First-principles data

* Rb₂NaMnO₄ (P2₁/m, #11), N-for-O substitution (NO) (site 1 of 3), substituted fraction x = 1/16: DFT (PBEsol) substitutional energy 3.29 eV
* K2Na2ThO4 (C2/m), Rb substituting for K, 1 in 6: HSE06 hybrid DFT substitutional energy 0.18 eV
* double perovskite Ca₂OsInO₆, Al-for-In substitution (AlIn), substituted fraction x = 1/4: SevenNet-0+D3(BJ) (machine-learned potential) (remark: not the ground state) substitutional energy -3.15 eV
* Ti₃Cu₄Al (Pmm2, #25), Zn-for-Al substitution (ZnAl), substituted fraction x = 1/4: HSE06 hybrid DFT substitutional energy 0.85 eV
* ringwoodite (magnesium orthosilicate), As-for-Si substitution (AsSi), substituted fraction x = 1/8: HSE06 hybrid DFT (remark: doubtful: it includes the strain energy of another functional's geometry) substitutional energy 6.56 eV
* Ti₂Co₃Si (P6₃/mmc, #194), Mn-for-Ti substitution (MnTi), substituted fraction x = 1/12: SevenNet-l3i5 (machine-learned potential) substitutional energy 1.10 eV
* Pt₃Al (P4/mbm, #127), Si-for-Pt substitution (SiPt) (site 3 of 3), substituted fraction x = 1/24: OFR2 (remark: doubtful: it includes the strain energy of another functional's geometry) substitutional energy -0.58 eV
* Mg3CdTe4 (P-4m2), Sb substituting for Te (next to 2 Cd and 2 Mg), 1 in 16: r2SCAN meta-GGA (remark: doubtful) substitutional energy 2.16 eV
* Sc₃RhAl₃Si₂ (P6̄2m, #189), Zn-for-Al substitution (ZnAl), substituted fraction x = 1/9: r²SCAN+SOC (remark: doubtful: it includes the strain energy of another functional's geometry) substitutional energy 0.28 eV
* ordered AgGaS₀.₅Te₁.₅ (C2, #5), P-for-Te substitution (PTe) (site 1 of 2), substituted fraction x = 1/12: HSE06 hybrid DFT (remark: doubtful: it includes the strain energy of another functional's geometry) substitutional energy 1.32 eV
* Hf6InN (R-3), P substituting for N, 1 in 4: PET-MAD-S 1.6 (machine-learned potential) substitutional energy 2.51 eV
* YB4 (P4/mbm), P substituting for B (site 1 of 3), 1 in 32: DFT-LDA (remark: doubtful: it includes the strain energy of another functional's geometry) substitutional energy 3.46 eV
* H₂VSeO₅ (P1̄, #2), N-for-O substitution (N_O) (next to 1 Se and 2 V), substituted fraction x = 1/20: HSE06+D3(BJ) (remark: doubtful: it includes the strain energy of another functional's geometry) substitutional energy 4.04 eV
* Ru₂Al₃ (I4/mmm, #139), Cu-for-Al substitution (CuAl) (next to 6 Al and 8 Ru), substituted fraction x = 1/15: HSE06 hybrid DFT (remark: doubtful: it includes the strain energy of another functional's geometry) substitutional energy 2.65 eV
* ordered Hf₀.₅Ti₀.₅Se₂ (P2/m, #10), Sb-for-Ti substitution (SbTi), substituted fraction x = 1/4: r2SCAN meta-GGA (remark: doubtful: it includes the strain energy of another functional's geometry) substitutional energy 3.61 eV
* ordered Mg₀.₇₅Hg₀.₂₅Se (P4̄3m, #215), S-for-Se substitution (SSe), substituted fraction x = 1/16: HSE06 hybrid DFT (remark: doubtful: it includes the strain energy of another functional's geometry) substitutional energy -0.18 eV